[DFT (r2SCAN)] YPd₄Sn₁₂ (Im3̄, No. 204): electrons per atom (filled shells, Y 4d) = 2.0, band centre from the Fermi level (filled shells, Y 4d) = -2.08 eV, electrons per atom (filled shells, Pd 4d) = 9.3, band centre from the Fermi level (filled shells, Pd 4d) = -3.77 eV, electrons per atom (filled shells, Sn 5s) = 1.5, band centre from the Fermi level (filled shells, Sn 5s) = -7.09 eV
[DFT (r2SCAN)] V6RuRh5 (P2/m): electrons per atom (filled shells, V 3d) = 3.8, band centre from the Fermi level (filled shells, V 3d) = -2.09 eV, electrons per atom (filled shells, Ru 4d) = 7.3, band centre from the Fermi level (filled shells, Ru 4d) = -2.98 eV, electrons per atom (filled shells, Rh 4d) = 8.2, band centre from the Fermi level (filled shells, Rh 4d) = -3.27 eV
[r2SCAN+U] RbNpF6 (R-3): electrons per atom (filled shells, Rb 4p) = 6.0, band centre from the valence band top (filled shells, Rb 4p) = -8.10 eV, electrons per atom (filled shells, Np 6d) = 1.3, band centre from the valence band top (filled shells, Np 6d) = -4.22 eV, electrons per atom (filled shells, Np 5f) = 3.4, band centre from the valence band top (filled shells, Np 5f) = -1.83 eV
[r2SCAN+rVV10] InGeF5 (C2/m): electrons per atom (filled shells, In 5s) = 0.4, band centre from the valence band top (filled shells, In 5s) = -6.38 eV, electrons per atom (filled shells, In 5p) = 0.5, band centre from the valence band top (filled shells, In 5p) = -4.66 eV, electrons per atom (filled shells, Ge 4s) = 1.9, band centre from the valence band top (filled shells, Ge 4s) = -4.46 eV
[DFT (r2SCAN)] Pd₆Sn₂Ge (P6̄2m, No. 189): electrons per atom (filled shells, Pd 4d) = 9.4, band centre from the Fermi level (filled shells, Pd 4d) = -3.15 eV, electrons per atom (filled shells, Sn 5s) = 1.4, band centre from the Fermi level (filled shells, Sn 5s) = -8.12 eV, electrons per atom (filled shells, Sn 5p) = 2.6, band centre from the Fermi level (filled shells, Sn 5p) = -3.79 eV
[DFT (r2SCAN)] Cr2S3 (P-1): electrons per atom (filled shells, Cr 3d) = 4.7, band centre from the valence band top (filled shells, Cr 3d) = -2.30 eV, electrons per atom (filled shells, S 3p) = 4.6, band centre from the valence band top (filled shells, S 3p) = -3.13 eV
[DFT (r2SCAN)] Pd₆SnSbTe (I4mm, No. 107): electrons per atom (filled shells, Pd 4d) = 9.3, band centre from the Fermi level (filled shells, Pd 4d) = -3.10 eV, electrons per atom (filled shells, Sn 5s) = 1.4, band centre from the Fermi level (filled shells, Sn 5s) = -7.99 eV, electrons per atom (filled shells, Sn 5p) = 2.5, band centre from the Fermi level (filled shells, Sn 5p) = -4.33 eV
[DFT (r2SCAN)] Ce(SeO₃)₂ (P2₁/c, No. 14): electrons per atom (filled shells, Ce 5d) = 1.4, band centre from the valence band top (filled shells, Ce 5d) = -3.61 eV, electrons per atom (filled shells, Ce 4f) = 0.9, band centre from the valence band top (filled shells, Ce 4f) = -1.52 eV, electrons per atom (filled shells, Se 4p) = 2.1, band centre from the valence band top (filled shells, Se 4p) = -4.67 eV
[DFT (r2SCAN)] Nb₃VMn₄ (P4/mmm, No. 123): electrons per atom (filled shells, Nb 4d) = 4.3, band centre from the Fermi level (filled shells, Nb 4d) = -2.64 eV, electrons per atom (filled shells, V 3d) = 3.9, band centre from the Fermi level (filled shells, V 3d) = -1.85 eV, electrons per atom (filled shells, Mn 3d) = 5.8, band centre from the Fermi level (filled shells, Mn 3d) = -2.18 eV
[r2SCAN+rVV10] La4YTe5 (I4/mmm): electrons per atom (filled shells, La 5d) = 2.2, electrons per atom (filled shells, La 4f) = 0.2, band centre from the Fermi level (filled shells, La 4f) = -1.94 eV, electrons per atom (filled shells, Y 4d) = 2.1, electrons per atom (filled shells, Te 5s) = 1.6, band centre from the Fermi level (filled shells, Te 5s) = -12.37 eV
[DFT (r2SCAN)] La₄Ti₃O₁₂ (P1̄, No. 2): electrons per atom (filled shells, O 2p) = 4.8, band centre from the valence band top (filled shells, O 2p) = -2.01 eV
[DFT (r2SCAN)] Y2CoSe (Cmcm): electrons per atom (filled shells, Y 4d) = 2.1, band centre from the Fermi level (filled shells, Y 4d) = -2.57 eV, electrons per atom (filled shells, Co 3d) = 7.8, band centre from the Fermi level (filled shells, Co 3d) = -2.25 eV, electrons per atom (filled shells, Se 4p) = 4.6, band centre from the Fermi level (filled shells, Se 4p) = -4.99 eV
[DFT (r2SCAN)] BaYAg₂ (P4/mmm, No. 123): electrons per atom (filled shells, Ba 5p) = 6.0, band centre from the Fermi level (filled shells, Ba 5p) = -14.28 eV, electrons per atom (filled shells, Y 4d) = 2.2, band centre from the Fermi level (filled shells, Y 4d) = -1.86 eV, electrons per atom (filled shells, Ag 4d) = 9.8, band centre from the Fermi level (filled shells, Ag 4d) = -5.09 eV
[DFT (r2SCAN)] ZrNi₂Rh (P4/mmm, No. 123): electrons per atom (filled shells, Zr 4d) = 3.1, band centre from the Fermi level (filled shells, Zr 4d) = -3.06 eV, electrons per atom (filled shells, Ni 3d) = 8.8, band centre from the Fermi level (filled shells, Ni 3d) = -1.91 eV, electrons per atom (filled shells, Rh 4d) = 8.4, band centre from the Fermi level (filled shells, Rh 4d) = -2.85 eV
[r2SCAN+rVV10] C₆H₂ClLi₂N₉ (P1, No. 1): electrons per atom (filled shells, Cl 3p) = 5.7, band centre from the valence band top (filled shells, Cl 3p) = -2.26 eV
[DFT (r2SCAN)] Zr₂TaGa₂ (P4/mbm, No. 127): electrons per atom (filled shells, Zr 4d) = 3.1, band centre from the Fermi level (filled shells, Zr 4d) = -1.57 eV, electrons per atom (filled shells, Ta 5d) = 3.8, band centre from the Fermi level (filled shells, Ta 5d) = -1.29 eV, electrons per atom (filled shells, Ga 4s) = 1.1, band centre from the Fermi level (filled shells, Ga 4s) = -6.62 eV
[DFT (r2SCAN)] Ti2RhIn (P4/mmm): electrons per atom (filled shells, Ti 3d) = 2.8, band centre from the Fermi level (filled shells, Ti 3d) = -1.85 eV, electrons per atom (filled shells, Rh 4d) = 8.3, band centre from the Fermi level (filled shells, Rh 4d) = -3.30 eV, electrons per atom (filled shells, In 5s) = 1.1, band centre from the Fermi level (filled shells, In 5s) = -6.30 eV
[r2SCAN+rVV10] Sr₅Sb₂OS (P4/mmm, No. 123): electrons per atom (filled shells, S 3p) = 5.4, band centre from the valence band top (filled shells, S 3p) = -2.51 eV
[DFT (r2SCAN)] Ti₂FeB₂ (Cmmm, No. 65): electrons per atom (filled shells, Ti 3d) = 2.9, band centre from the Fermi level (filled shells, Ti 3d) = -2.28 eV, electrons per atom (filled shells, Fe 3d) = 6.8, band centre from the Fermi level (filled shells, Fe 3d) = -1.91 eV, electrons per atom (filled shells, B 2p) = 2.7, band centre from the Fermi level (filled shells, B 2p) = -3.90 eV
[r2SCAN+rVV10] C₂₆H₃₀Co₂N₁₆O₆ (P1̄, No. 2): electrons per atom (filled shells, Co 3d) = 7.3, band centre from the valence band top (filled shells, Co 3d) = -2.00 eV, electrons per atom (filled shells, C 2p) = 2.6, band centre from the valence band top (filled shells, C 2p) = -6.48 eV, electrons per atom (filled shells, O 2p) = 4.7, band centre from the valence band top (filled shells, O 2p) = -4.62 eV
[DFT (r2SCAN)] ordered Zr₀.₅Ti₀.₅N (R3̄m, No. 166): electrons per atom (filled shells, Zr 4d) = 2.4, band centre from the Fermi level (filled shells, Zr 4d) = -4.49 eV, electrons per atom (filled shells, Ti 3d) = 2.5, band centre from the Fermi level (filled shells, Ti 3d) = -3.75 eV, electrons per atom (filled shells, N 2p) = 4.2, band centre from the Fermi level (filled shells, N 2p) = -5.35 eV
[DFT (r2SCAN)] CaY₃Fe (Pm3̄m, No. 221): electrons per atom (filled shells, Y 4d) = 2.1, band centre from the Fermi level (filled shells, Y 4d) = -1.36 eV, electrons per atom (filled shells, Fe 3d) = 7.0, band centre from the Fermi level (filled shells, Fe 3d) = -1.69 eV
[r2SCAN+U] NiFeGaO₄ (P4₁22, No. 91): electrons per atom (filled shells, Ni 3d) = 8.2, band centre from the valence band top (filled shells, Ni 3d) = -2.55 eV, electrons per atom (filled shells, Fe 3d) = 5.6, band centre from the valence band top (filled shells, Fe 3d) = -6.02 eV, electrons per atom (filled shells, Ga 4s) = 0.5, band centre from the valence band top (filled shells, Ga 4s) = -6.36 eV
[DFT (r2SCAN)] AgAu₅In (C2/c, No. 15): electrons per atom (filled shells, In 5p) = 2.3, band centre from the Fermi level (filled shells, In 5p) = -3.96 eV